DFT results

With PBE+D3(BJ), we obtain for a rhombohedral elemental antimony(0001) slab (slab thickness = 11.1 Å) a calculated E_gap of 0.00 eV. Experimentally, bulk Sb (amorphous) has a band gap of 0.1 eV.

Calculations on a neutral Si-site vacancy (site 5 of 5) in trigonal Ge6Si5C (P3m1) (36-atom simulation cell, with respect to the elemental phases) with PBEsol yield a formation energy E_f of 2.81 eV.

Calculations on orthorhombic ordered W0.5Mo0.5S0.5Te1.5 (Pmn21) with PET-OMAD-S+D3(BJ) (machine-learned potential) yield a bulk elastic modulus of 68 GPa.

With PBEsol, we obtain for a rhombohedral TiHfCN(11-20) slab (R3m) (slab thickness = 4.7 Å) a surface energy σ of 3.54 J/m^2.

With PBE, we obtain for hexagonal Cs5AgS3 (P-62m) a ρ of 3.733 g/cm3, a mean NN distance of 3.092 Å, a lattice constant a of 9.268 Å, a lattice parameter c of 5.194 Å and an average S nearest-neighbor distance of 2.559 Å.

Calculations on the (11-20) surface of In2AsSb (P3m1) (6.7 Å film) with LDA (remark: doubtful: it includes the strain energy of another functional's geometry) yield a surface energy σ of 0.53 J/m^2.

With rev-vdW-DF2, we obtain for a Bi atom occupying a Mg lattice site (site 1 of 2) in tetragonal ordered Mg0.6Zn0.4O (I4/mmm) (site fraction 1/15) (remark: doubtful: it includes the strain energy of another functional's geometry) a substitution energy of 6.99 eV.

Calculations on a trigonal ordered In0.5Al0.5N(11-20) slab (P3m1) (slab thickness = 8.3 Å) with HSE06@PBE yield a calculated smallest direct gap of 2.100 eV. Experiment gives In0.5Al0.5N (alloy, wurtzite, P63mc) an optical gap of 2.56 eV (film, sputtered on sapphire, degenerate n-type 10^20-10^21 cm-3, Burstein-Moss shifted).

With PBEsol, we obtain for the (11-20) surface of Pb2STe (R-3m) (8.7 Å film) a mean NN distance of 2.807 Å, a film thickness measured between the outermost atomic centers of 6.780 Å and a minimum nearest-neighbour distance of 2.728 Å.

With PBE, we obtain for a rhombohedral ordered Zn0.5Hg0.5Se0.5Te0.5(11-20) slab (R3m) (slab thickness = 8.8 Å) a surface energy σ of 0.06 J/m^2.

With r²SCAN, we obtain for P substituting for C (next to 2 Mo, 3 Ta and 1 W) in Ta2WMoC4 (C2) (1 in 12) a lattice constant a of 5.782 Å, a lattice constant b of 10.43 Å, a lattice parameter c of 2.996 Å, an avg. dopant–NN distance (6 neighbors) of 2.369 Å and a ΔV/V (per-atom volumes) of 3.325 %.

With PBEsol, we obtain for the (111) surface of ThTl3 (Pm-3m) (8.2 Å film) a surface energy σ of 0.86 J/m^2.

With GFN1-xTB (tight binding), we obtain for HfGeSi4N8 (Pm) a bulk elastic modulus of 126 GPa.

With PBEsol, we obtain for a zinc-blende ZnS(110) slab (F-43m) (slab thickness = 5.7 Å) a mean NN distance of 2.268 Å, a film thickness measured between the outermost atomic centers of 4.042 Å and a minimum nearest-neighbour distance of 2.246 Å.

Calculations on an atomically thin sheet of monoclinic ordered Zr0.5Ti0.5PCl (Pm) (thickness of 2 layers) with HSE06 yield a calculated E_gap of 1.85 eV.

Calculations on monoclinic LiAgBi2I8 (C2/m) with LDA (remark: doubtful: it includes the strain energy of another functional's geometry) yield an enthalpy of mixing ΔH_mix from the Imma end members AgBiI4 and LiBiI4 of -0.402 meV per atom.

Calculations on a rhombohedral BaZrPI(11-20) slab (R3m) (slab thickness = 4.1 Å) with PET-OMat-S (machine-learned potential) yield a surface energy σ of 0.50 J/m^2.

Calculations on a fluorite-type AuIn2(111) slab (slab thickness = 11.3 Å) with PBE+D3(BJ) yield a WF of 4.04 eV.

With SevenNet-0 (machine-learned potential), we obtain for a cubic ZrPtGe(110) slab (F-43m) (slab thickness = 4.3 Å) a surface energy σ of 1.38 J/m^2.

With PBEsol, we obtain for Ta substituting for Mo (next to 6 Mo and 2 W) in WMo3 (Immm) (16.7% Ta) a near-Fermi-level density of states (DOS, window half-width ≈ 0.4 eV) of 0.511 states/eV per atom.

Calculations on tetragonal germanium(II) fluoride (P41212) with r²SCAN+rVV10 yield a calculated E_gap of 4.50 eV.

Calculations on an atomically thin sheet of rhombohedral SnBiSbTe4 (R3m) (thickness of 2 layers) with r²SCAN+rVV10 (remark: doubtful) yield an ionisation energy of 4.84 eV.

Calculations on a hexagonal LiCuPb(11-20) slab (P63/mmc) (slab thickness = 9.3 Å) with PBE yield a surface energy σ of 0.63 J/m^2.

Calculations on monoclinic ordered TiGe0.5Si1.5 (C2) with PBE yield a near-Fermi-level density of states (DOS, window half-width ≈ 0.2 eV) of 0.365 states/eV per atom.

Calculations on a monoclinic Cr3Te4(001) slab (slab thickness = 18.4 Å) with PBE yield a net spin moment of 1.43 μ_B/atom.

Calculations on a neutral N-site vacancy (site 4 of 4) in monoclinic GeSi2N4 (P21/m) (28-atom simulation cell, with respect to the elemental phases) with SCAN (remark: doubtful: it includes the strain energy of another functional's geometry) yield a formation energy E_f of 3.78 eV.

With PBEsol, we obtain for a P atom occupying a S lattice site (next to 1 Hg and 3 Zn) in rhombohedral ordered Cd0.25Hg0.25Zn0.5S (R3m) (25% P-doped) a lattice constant a of 3.893 Å, a lattice parameter c of 40.05 Å, an avg. dopant–NN distance (4 neighbors) of 2.388 Å and a ΔV/V (per-atom volumes) of -0.761 %.

Calculations on the (110) surface of 3C-SiC (F-43m) (7.7 Å film, hydrogen-capped) with HSE06@PBE yield a calculated E_gap of 3.03 eV. As measured, bulk SiC (3C, F-43m) has a band gap of 2.4 eV (indirect, low temperature).

With r²SCAN, we obtain for the (10-11) surface of trigonal Te (P3121) (19.2 Å film) (remark: doubtful: it includes the strain energy of another functional's geometry) a surface energy σ of 0.28 J/m^2.

With PET-MAD-S 1.6 (machine-learned potential), we obtain for a neutral Se-site vacancy (site 1 of 3) in trigonal NbMo3S5Se3 (P3m1) (36-atom simulation cell, with respect to the elemental phases) (remark: doubtful: it includes the strain energy of another functional's geometry) a formation energy E_f of 2.38 eV.

Calculations on a tetragonal SrSnP(100) slab (P4/nmm) (slab thickness = 6.5 Å) with r²SCAN (remark: doubtful: it includes the strain energy of another functional's geometry) yield a surface energy σ of 0.74 J/m^2.

Calculations on a neutral Ge-on-Si antisite (next to 2 C) in Ge3Si2C (Cm) (36-atom cell, from the pure elements) with PET-MAD-S 1.6 (machine-learned potential) yield a formation energy E_f of 0.24 eV.